Calculated properties

With GGA-PBEsol, we obtain for Al2LaLuO6 in #123 (at p = 7.5 GPa) an effective mass of electrons of 0.47 m0.